compound; case; theory; average length of the bonds to the host lattice formed by boron in the topmost atomic plane [Å]; ⟨d(B–host)⟩ for B in atomic layer 2 [Å]; mean distance from B in the third atomic layer to its bonded host neighbours [Å]; mean length of the B atom's bonds to the host (in the fourth atomic layer) [Å]; average bond length between a B atom in the sixth atomic layer and its host neighbors [Å]
clean GaN(10-10); neutral B atom on Ga's site, 1.32 nm² cell; r2SCAN+rVV10; 1.51; 1.64; 1.66; 1.66; 1.67